{"compound": "BaCa3Ge2", "space_group": "Pmc21", "method": "DFT-r2SCAN", "mean phonon frequency (Ba) [cm-1]": 76, "mean phonon frequency (Ca) [cm-1]": 149, "mean phonon frequency (Ge) [cm-1]": 115}
{"compound": "NbPt2", "space_group": "Immm", "method": "DFT-r2SCAN", "remark": "without LO-TO splitting", "highest zone-center phonon [cm⁻¹]": 194}